With DFT-r2SCAN, we obtain for the (010) face of triclinic Sc<sub>2</sub>Ge<sub>2</sub>O<sub>7</sub> (scandium pyrogermanate) (P-1) (on: cation) an energy of adsorption of H<sub>2</sub>O at a metal or metalloid ion site of -1.11 eV, an energy of adsorption of NH<sub>3</sub> at a metal or metalloid ion site of -1.18 eV and an adsorption energy difference (H<sub>2</sub>O minus NH<sub>3</sub>) at a metal or metalloid cation site of 0.07 eV.
With DFT-r2SCAN, we obtain for cubic zirconium vanadate (Pa-3) a density ρ of 2.86 g/cc, an energy above the lowest-energy combination of other phases of -35 meV per atom and a cohesive energy E<sub>c</sub> of 6.38 eV/atom. In the lab, it shows a density of 3.0223 g/cm³ (cubic, ceramic, 300 K, XRD Rietveld refinement).
With DFT-r2SCAN, we obtain for monoclinic ZnZr<sub>6</sub>N<sub>3</sub> (P2<sub>1</sub>/m) a G-modulus of 83 GPa and a modulus of elasticity of 210 GPa.
With DFT-r2SCAN, we obtain for interstitial H in V5SiC2 (I4/mcm) a H binding energy (one added atom) of 0.29 eV, a ΔV on adding one H atom of 1.5 Å3 and a net spin moment change of the simulation cell after inserting one hydrogen atom of 0.00 μB.
Calculations on tetragonal TlGaSe<sub>2</sub> (thallium gallium diselenide) (I4/mcm) with r²SCAN+rVV10 yield a density ρ of 6.94 g/cc, an energy above the lowest-energy combination of other phases of -81 meV per atom and a cohesive energy E<sub>c</sub> of 3.37 eV/atom. In experiments on TlGaSe2 (I4/mcm), the density is 6.72 g/cm³ (TlSe type, high-pressure form II, directly measured density).
Calculations on tetragonal Ca<sub>2</sub>Au<sub>2</sub>Bi (P4/mbm) with r²SCAN+rVV10 yield a magnetization M of 0.00 Bohr magnetons per atom.
Calculations on B<sub>i</sub> in monoclinic Ti<sub>8</sub>C<sub>3</sub>N<sub>2</sub> (C2/m) with DFT-r2SCAN yield a B binding energy (one added atom) of 0.82 eV, a ΔV on adding one B atom of 4.5 Å3 and a net spin moment change of the simulation cell after inserting one boron atom of 0.00 μB.
Calculations on the (210) face of orthorhombic TiPdGe (Pnma) with RPBE yield a ΔE_H (RPBE) of -0.37 eV.